First-principles data

| Compound | Case | Functional | Remark | E_(N−1) + E_1 − E_N (adsorbed clusters and isolated adatom) [eV] |
|---|---|---|---|---|
| Al(111)-supported Mn3 cluster | lowest-energy geometry found, no chemical reaction with the support | PBEsol | the same calculation in r2SCAN+rVV10 missed its lab check; rests on an intact structure that is metastable against reacting with the surface | 1.23 |